Simulation summary

clean (110)-oriented InP surface, surface In atom (bonded to 3 P, and to Cl of the adsorbate; 0.3 Å below the adsorbate-free surface's top heavy atom) beside reacted SiHCl3 (split into Cl2HSi (on P) and Cl (on In)), coverage 0.68 per nm² by r2SCAN ΔSCF on r2SCAN+rVV10 geometries (remark: its lab check passed, but had no case like this; other products may be lower) => In 3d5/2 core-level shift with respect to the substrate line 0.10 eV, In 3d5/2 core-level shift excluding final-state screening, relative to the same line of the substrate -0.21 eV, In 3d5/2 core-level shift from the substrate line (final-state part only) 0.31 eV
bare Pt(111), In atom (in C2H6In; bonded to 2 C, and to 3 Pt of the surface) of the adsorbed product of the step InMe3 → InMe2* + Me*, coverage 0.94 per nm² by r2SCAN ΔSCF on r2SCAN+rVV10 geometries (remark: not checked against measurements; the program warned about the relaxation's electronic state; the product may have lower forms) => work-function-corrected In 3d5/2 core-level shift relative to In bonded to 3 C in gaseous InMe3 (adsorbate-free surface Φ added) -1.38 eV, initial-state part of the In 3d5/2 shift (relative to In bonded to 3 C in gaseous InMe3, after adding the adsorbate-free surface's work function) 1.36 eV, final-state (screening) part of the In 3d5/2 shift (relative to In bonded to 3 C in gaseous InMe3, after adding the adsorbate-free surface's work function) -2.74 eV